[DFT (PBE)] Ta2WMoP4 in Amm2, no. 38, neutral Ta monovacancy (site 1 of 2), 24-atom cell, μi = μi(pure element) (remark: doubtful: it includes the strain energy of another functional's geometry): defect formation enthalpy ΔHf = 3.27 eV
[r2SCAN meta-GGA] Sr4MgZnN4 in Cmmm, no. 65, neutral Sr monovacancy (site 2 of 2), 30-atom cell, μi = μi(pure element): defect formation enthalpy ΔHf = 5.27 eV
[PBE+D3(BJ)] rock-salt SnAs in Fm-3m, neutral As-on-Sn antisite, 32-atom cell, As-rich: defect formation enthalpy ΔHf = 0.36 eV
[DFT-LDA] InGa3S6 in R3, neutral In interstitial, 30-atom cell, from the pure elements (remark: doubtful: it includes the strain energy of another functional's geometry): defect formation enthalpy ΔHf = 0.45 eV
[DFT (PBEsol)] orthorhombic MgGeN2, neutral Mg monovacancy, 32-atom cell, μi = μi(pure element) (remark: doubtful: it includes the strain energy of another functional's geometry): defect formation enthalpy ΔHf = 6.85 eV
[DFT (PBE)] Si4Ge3Sn in R3m, no. 160, neutral antisite Si on the Ge sublattice (site 2 of 3), 32-atom cell, μi = μi(pure element): defect formation enthalpy ΔHf = 0.08 eV
[MACE-MPA-0+D3(BJ) (machine-learned potential)] MgHgZnTe3 in P3m1, no. 156, neutral Cu at an interstitial site, 24-atom cell, μi = μi(pure element): defect formation enthalpy ΔHf = 1.10 eV
[DFT (PBEsol)] Cd3MgS2Se2 in Cmm2, no. 35, neutral Cd monovacancy (site 2 of 2), 32-atom cell, μi = μi(pure element) (remark: doubtful): defect formation enthalpy ΔHf = 3.83 eV
[PET-OMat-S (machine-learned potential)] SrAl4 in I4/mmm, no. 139, neutral Al monovacancy (4-fold site), in the aluminum-rich limit, using a cell of 45 atoms: defect formation enthalpy ΔHf = 1.02 eV
[TPSS] Sr2MnO4 in I4/mmm, no. 139, neutral Mn monovacancy, 28-atom cell, μi = μi(pure element) (remark: doubtful: it includes the strain energy of another functional's geometry): defect formation enthalpy ΔHf = 9.30 eV
[PBE+D3(BJ)] zinc-blende AlAs in F-43m, neutral Li interstitial, 32-atom cell, As-rich (remark: doubtful: it includes the strain energy of another functional's geometry): defect formation enthalpy ΔHf = 0.35 eV
[DFT (PBEsol)] Sr2HfTiO6 in I4/m, no. 87, neutral antisite Ti on the Sr sublattice, 30-atom cell, μi = μi(pure element): defect formation enthalpy ΔHf = 3.32 eV